DFT results

## antipolar Pbca HfO<sub>2</sub> (001) slab in vacuum (6 cation layers), Miller indices based on a 10.0 × 5.2 × 5.0 Å unit cell, unpassivated, 2 La_Hf + 1 V_O per 52 Å² cell, La in the surface cation layer
r²SCAN+rVV10 results
remark: not checked against measurements
mean effective coordination number (ECoN) of La: 5.2
mean La–ligand bond length: 2.359 Å
mean net atomic charge of La from Bader analysis: 2.13 e
closest La···La contact distance: 5.70 Å
minimum distance between La and the oxygen vacancy: 2.13 Å
mean Δ(bond vector) far from dopants: 0.02 Å

## unsupported 6-cation-layer (111) slab cleaved from ferroelectric o-ZrO<sub>2</sub> (Pca21), c-axis polarization, 1×2 cell (92 Å²) containing 1 O vacancy and 2 La in place of Zr, the dopants in the outermost cation plane on the P− side, with 2 OH⁻ adsorbed on P+ and 2 H⁺ on P−
r²SCAN+rVV10 results
remark: not checked against measurements; includes a lasting rearrangement of the host
mean effective coordination number (ECoN) of La: 6.55
mean La–ligand bond length: 2.442 Å
mean net atomic charge of La from Bader analysis: 2.19 e
closest La···La contact distance: 3.73 Å
minimum distance between La and the oxygen vacancy: 3.41 Å
mean Δ(bond vector) far from dopants: 0.00 Å